Simulation summary

Formula; System; Functional; Remark; Formation energy at the most stable site (charge -1, as a hydroxyl beside two trapped electrons) [eV]
H interstitial in amorphous In-Ga-Sn-O (In:Ga:Sn = 4:1:1); 155-atom cell, configuration 4, Fermi energy at the conduction band edge, ½H2 reference; HISS; "a learned potential made the glass; not checked against measurements; includes a lasting rearrangement of the glass"; 0.22